a collision-limit estimate on CCSD(T)//PBE0-D3(BJ) predicts that the gas-phase reaction Zn(NEtMe)2 → Zn(NEtMe) + NEtMe (remark: not checked against measurements) has a log10 of the upper limit to the high-pressure-limit rate constant (s⁻¹) at 200 °C of -14.8, a log10 of the upper limit to the high-pressure-limit rate constant (s⁻¹) at 300 °C of -8.6 and a log10 of the upper limit to the high-pressure-limit rate constant (s⁻¹) at 400 °C of -4.3.

scalar-relativistic Hartree-Fock gives an isolated pair of neutral K and Re atoms (lowest electronic state found, spin-unrestricted) (remark: unlike r2SCAN's) a net number of unpaired electrons at 0.9 Å of 0.00, a net number of unpaired electrons at 1.5 Å of 2, a net number of unpaired electrons at 1.6 Å of 2, a net number of unpaired electrons at 1.8 Å of 4, a net number of unpaired electrons at 2.4 Å of 6 and a net number of unpaired electrons at 2.6 Å of 6.

RPBE ΔSCF on r2SCAN+rVV10 geometries predicts that a surface Ti atom (bonded to 5 N, and to C of the adsorbate; 0.1 Å below the adsorbate-free surface's top heavy atom) beside reacted SiMe3Cl (split into C3H9Si (on N and Ti) and Cl (on Ti)) on clean (100)-oriented TiN surface (adsorbed at an areal density of 0.86/nm²) (remark: its lab check passed, but had no case like this; its calibration, in a metal, may not carry over; other products may be lower) has a Ti 2p3/2 BE (vs. E_F, one-point calibration to experiment) of 454.72 eV.

r2SCAN on r2SCAN+rVV10 geometries predicts that a free-standing (111) film of 5 cation layers cut from polar orthorhombic (Pca21) Hf0.5Zr0.5O2 (polar axis c, Hf and Zr in alternate planes, with 2 H2O taken up on each face and 1 × (H⁺ taken off on the positive face and H⁺ added on the negative face) per 45 Å² cell) (remark: not checked against measurements) has a surface formation energy (mean of both faces, relative to the crystal and free H2O at 0 K) of 0.34 J m⁻², an E_form from bulk monoclinic P21/c and free molecular H2O at 0 K of 150.2 meV per cation, an E(parent bulk) − E(monoclinic P21/c bulk) of 54.6 meV per cation and a ΔE per cell for H2O uptake by the bare film (ΔE < 0 is favorable) of -6.098 eV.

r2SCAN with half a core hole gives an O atom (neighbours Zn at 1.93 Å (which has 4 O), In at 2.01 Å (4 O), In at 2.08 Å (6 O)) in amorphous In-Ga-Zn-O (In:Ga:Zn = 10:1:1) (pristine structure from quench run 4, 1 eV line broadening, absolute energy scale set by the measured peak of ZnO) (remark: not checked against measurements; a learned potential made the glass) an O K-edge absorption cross section at the 1st of 4 peaks of 0.93 Mb, an absolute height of the 2nd of 4 peaks in the oxygen K-edge absorption spectrum of 0.99 Mb, an O K-edge XANES intensity at the top of peak 3 of 4 (as a cross section) of 0.76 Mb and an O K-edge XAS peak cross-section (peak 4 of 4) of 0.51 Mb.

HSE06 (partly with r2SCAN force constants) + T-matrix and Boltzmann transport gives Mo on Ga's site in zinc-blende GaAs (space group F-43m) (charge +1, 2 unpaired electrons, no free-carrier scattering, 1e20 defects/cm³) (remark: the same calculation in r2SCAN missed its lab check on dopants that give free carriers; leaves out scattering by the defect's spin or reorientation; from a small supercell, whose images affect the defect strongly) a ⟨τ_ph-def⁻¹⟩ at 0.5 THz (mass difference only) of 0.0015 ns⁻¹, a ⟨τ_ph-def⁻¹⟩ at 1 THz (mass difference only) of 0.032 ns⁻¹, a ⟨τ_ph-def⁻¹⟩ at 1.5 THz (mass difference only) of 0.28 ns⁻¹, a ⟨τ_ph-def⁻¹⟩ at 2 THz (mass difference only) of 2.8 ns⁻¹, a ⟨τ_ph-def⁻¹⟩ at 3 THz (mass difference only) of 4.3 ns⁻¹ and a ⟨τ_ph-def⁻¹⟩ at 4 THz (mass difference only) of 0.73 ns⁻¹.

r2SCAN+rVV10 gives a free-standing wurtzite (P6_3mc) GaN(10-10) slab with 5 cation layers (uncovered surfaces) (remark: not checked against measurements) a layer-averaged bond length for cation layer 1 (layer 1 outermost, both faces averaged) of 1.902 angstrom, a layer-averaged bond length for cation layer 2 (layer 1 outermost, both faces averaged) of 1.949 angstrom and a layer-averaged bond length for cation layer 3 (layer 1 outermost, both faces averaged) of 1.948 angstrom.

r2SCAN+rVV10 gives the reaction HF(g) → HF(surface, split or whole) on rearranged form of hydroxylated hexagonal La2O3(0001), with OH, after adsorbing 1.7 HF per nm² (1.20 nm² cell) (remark: not checked against measurements; a rebuilt layer, which a real surface needn't reach) a mean differential reaction energy over the range from zero to this coverage of -1.99 eV and a ΔE_r averaged over the coverage interval starting at 0.8 nm⁻² and ending at this coverage of -1.89 eV.

DFT (PBEsol) gives O-deficient monoclinic HfO2 (P21/c) with 1.56% of O sites vacant and uncompensated (no applied stress or strain, modeled with a Hf32O63 cell) (remark: not checked against measurements) a relative energy (polar Pca2_1 phase = 0) of -55.1 meV per formula unit.

RPBE//rev-vdW-DF2 predicts that the step CH3OH* + Br* → CH3O* + HBr* on Mo(110) with a preadsorbed Br coverage of 5.3 nm⁻² (1.12 nm² surface supercell) has a ΔE_a,app (covered − clean), with gas-phase reference states of 1.08 eV.

rev-vdW-DF2 predicts that the band of the O-H stretch of hydrogen-bonded OH2 bonded to Hf (3 modes per cell) on hydroxylated monoclinic HfO2(-111), with 2.3 terminal OH, 2.3 bridging OH and 2.3 H2O per nm² (1.3 nm² cell) has an average length of the stretching bonds of 1.025 angstrom.

PBE0-D3(BJ)/SMD//B3LYP-D4 with no outer waters and a literature proton hydration energy gives the aqueous equilibrium [InF2(H2O)4]⁺ ⇌ [InF2(OH)(H2O)3] + H⁺ (remark: the same calculation in ωB97M-V/SMD missed its lab check; the method's mean absolute error on like measurements is 4.1 log units; a structure keeps a stray imaginary mode) a pKa (25 °C) of 5.2.